First-principles data

InGaZnO$_{4}$ quenched into the amorphous state at 270 K ps⁻¹, In atom (neighbours O at 2.09, 2.15, 2.18, 2.36, 2.36 and 2.41 Å; nearest metal Zn at 2.93 Å; 5.06 Å from the defect) at an O vacancy holding one H (charge 0; as H on metal; the missing O was bonded to 1 In, 1 Ga and 2 Zn; nearest metals Ga at 1.8 Å, Zn at 2.1 Å, In at 2.4 Å, Zn at 2.6 Å and Ga at 2.6 Å) by LAK on r²SCAN geometries (remark: a learned potential made the glass; this form is never the stable one in HSE06) -> N$_{s}$↑ − N$_{s}$↓ in the atom's PAW sphere 0.001 electrons, p component of the local spin magnetization in the PAW sphere 0.001 electrons, d-projected spin population within the atomic PAW sphere 0.000 electrons